Simulation summary

We ran strained cells' levels (r2SCAN, without spin-orbit coupling) on Cd5Te4S (R3m) and found that its CBM deformation potential E_def is 3.4 eV.

We ran DFT-r2SCAN on Mg4CdS5 (R-3m) and found that its Debye average elastic wave velocity (vm) is 4.34 km/s, its maximum sound velocity over all directions is 6.74 km/s, its minimum acoustic velocity v_min over all propagation directions is 3.80 km/s, its Zac (polycrystalline) is 22.5 MRayl and its minimum lattice thermal conductivity at 300 K (Cahill model) is 1.00 W/m-K.

When YMg3Pd4GeSb3 (P-43m) is calculated with r2SCAN+rVV10, the middle principal plasma frequency normalised by the highest is 1, the solar absorption efficiency of a flat surface is 46 %, the luminous transmittance in daylight (10 nm film) is 67 %, the −Re(ε)/Im(ε) at a wavelength of 633 nm is 0.07, the optical reflectance for 633 nm light is 28 % and the reflectivity difference ΔR between polarisations at λ = 633 nm is 0 points.

We ran linear response in r2SCAN on Hf4TeS (P63/mmc) and found that its electron-phonon mass enhancement parameter λ at the r2SCAN level is 0.23.